Computed values

Ga3Ru(100) slab (P4_2/mnm, no. 136), 12.8 Å slab | LDA | E_surf: 2.24 J m-2
Fe4Ni (Fmmm), (010) surface, 6.0 Å film | PBE | E_surf: 2.26 J m-2
Ga3S4Sb(100) slab (I4/mmm, no. 139), 10.8 Å slab | MACE-MPA-0 (machine-learned potential) | E_surf: 0.03 J m-2
L12 Fe3Pd(111) slab, 6.5 Å slab | r2SCAN (remark: doubtful: it includes the strain energy of another functional's geometry) | E_surf: 2.01 J m-2